First-principles data

NdIrSi3 (space group I4mm), on the lattice of NdCoSi3
functional: r²SCAN
lowest ω$_{opt}$(Γ) (< 0 if imaginary): 124.3 cm-1

Ac2YTl3Te6 (space group C2/m), +1% biaxial strain in the (010) plane
functional: GGA-PBEsol
lowest ω$_{opt}$(Γ) (< 0 if imaginary): 28.36 cm-1